First-principles data

amorphous In-Zn oxide (In:Zn = 1:5), Zn atom (bonded to 4 O; 3.51 Å from the defect) at an O vacancy holding one H (charge -1; as H on metal; the missing O was bonded to 1 In and 3 Zn; nearest metals Zn at 1.9 Å, Zn at 2.0 Å, Zn at 2.1 Å, In at 2.6 Å and Zn at 3.1 Å) by r2SCAN (remark: such values missed their lab check; a learned potential made the glass; metals trap two of the electrons, and in HSE06 such forms are almost never as stable as charge +1) → QCC C_Q for Zn-67 19.0 MHz, EFG tensor asymmetry 0.58